Simulation summary

According to MACE-MPA-0 (machine-learned potential), V5Ni [P63/mmc] (+1.8% shear strain between [1-100] and [0001]) has a strain energy per atom of 0.563 meV atom⁻¹ and a shear stress of 0.764 GPa.
At the r2SCAN+rVV10 level, V₄SeTe₇ [P3m1, #156] (lattice parameters set to Mo₄SeTe₇ values) shows a N(E) within ~0.4 eV of E_F of 0.284 states/eV per atom, a spin polarization around the Fermi energy of 15.03 % and a largest atomic spin magnetic moment of 1.212 Bohr magnetons.